First-principles data

Within non-spin-polarized r²SCAN+rVV10//rev-vdW-DF2, the adsorbate reaction NH* + O* ⟶ OH* + N* on the (111) surface of rhodium (remark: the same calculation in rev-vdW-DF2 missed its lab check; these minima needn't be the lowest) is found to have a forward energy barrier measured from the nearest reactant-side minimum along the reaction path of 1.465 eV and a barrier of the reverse reaction from the nearest minimum on the product side of the transition state of 1.036 eV.
Within non-spin-polarized r²SCAN+rVV10//rev-vdW-DF2, the elementary step SiCl2F* → SiCl2* + F* on the NiSi2(111) surface (remark: the same calculation in rev-vdW-DF2 missed its lab check; these minima needn't be the lowest) is found to have a forward energy barrier measured from the nearest reactant-side minimum along the reaction path of 0.481 eV and a barrier of the reverse reaction from the nearest minimum on the product side of the transition state of 0.686 eV.
the reaction N2* → 2 N* on Ru(10-11) was studied in non-spin-polarized r²SCAN+rVV10//rev-vdW-DF2 in VASP (remark: the same calculation in rev-vdW-DF2 missed its lab check; these minima needn't be the lowest), where its forward energy barrier measured from the nearest reactant-side minimum along the reaction path equals 0.887 eV and its barrier of the reverse reaction from the nearest minimum on the product side of the transition state equals 1.904 eV.
the reaction Mo(NH)(OH)Cl2* → Mo(OH)Cl2* + NH* on β-Mo2N(001) was studied in non-spin-polarized r²SCAN+rVV10//rev-vdW-DF2 in VASP (remark: the same calculation in rev-vdW-DF2 missed its lab check; these minima needn't be the lowest), where its forward energy barrier measured from the nearest reactant-side minimum along the reaction path equals 1.436 eV and its barrier of the reverse reaction from the nearest minimum on the product side of the transition state equals 1.051 eV.
the elementary step CH3CH2OH* + O* → CH3CH2O* + OH* on Mo(110) was studied in non-spin-polarized r²SCAN+rVV10//rev-vdW-DF2 in VASP (remark: the same calculation in rev-vdW-DF2 missed its lab check; these minima needn't be the lowest), where its forward energy barrier measured from the nearest reactant-side minimum along the reaction path equals 0.172 eV and its barrier of the reverse reaction from the nearest minimum on the product side of the transition state equals 0.214 eV.
the loss of one H atom from adsorbed CCHCHCHC(C)O to the Ir(211) surface, leaving CCHCHCC(C)O* and H* was studied in non-spin-polarized r²SCAN+rVV10//rev-vdW-DF2 in VASP (remark: the same calculation in rev-vdW-DF2 missed its lab check; these minima needn't be the lowest), where its forward energy barrier measured from the nearest reactant-side minimum along the reaction path equals 0.550 eV and its barrier of the reverse reaction from the nearest minimum on the product side of the transition state equals 0.826 eV.
Within non-spin-polarized r²SCAN+rVV10//rev-vdW-DF2, the reaction cod* → cyclo[CH2CH2CHCHCH2CHCHCH]* + H* on IrAl(110) (cod: 1,5-cyclooctadiene) (remark: the same calculation in rev-vdW-DF2 missed its lab check; these minima needn't be the lowest) is found to have a forward energy barrier measured from the nearest reactant-side minimum along the reaction path of 0.826 eV and a barrier of the reverse reaction from the nearest minimum on the product side of the transition state of 0.665 eV.
the elementary step Al(C2H5)2F* → Al(C2H5)2* + F* on the NiAl(110) surface was studied in non-spin-polarized r²SCAN+rVV10//rev-vdW-DF2 (remark: the same calculation in rev-vdW-DF2 missed its lab check; these minima needn't be the lowest), where its forward energy barrier measured from the nearest reactant-side minimum along the reaction path equals 0.563 eV and its barrier of the reverse reaction from the nearest minimum on the product side of the transition state equals 0.011 eV.